DFT results

crystal, symmetry, system, method, result
CuHg2InSe4, Cm, interstitial H, "the study of a defect (r2SCAN+rVV10, against HSE06's band edges)", "defect formation energy for a midgap Fermi level, minimized over the allowed atomic chemical potentials 1.01 eV"
In7AlSb8, "F-43m, cubic", Co_Al, "the study of a defect (r2SCAN+rVV10, against HSE06's band edges)", "defect formation energy for a midgap Fermi level, minimized over the allowed atomic chemical potentials 1.63 eV; formation energy of the defect on its preferred site (Fermi level at midgap, most favourable chemical potentials) 1.63 eV"